Simulation summary

Q: What does WC give for BaPdBi2 in #63 (remark: doubtful: it includes the strain energy of another functional's geometry)?
A: The formation enthalpy is -0.70 eV atom⁻¹.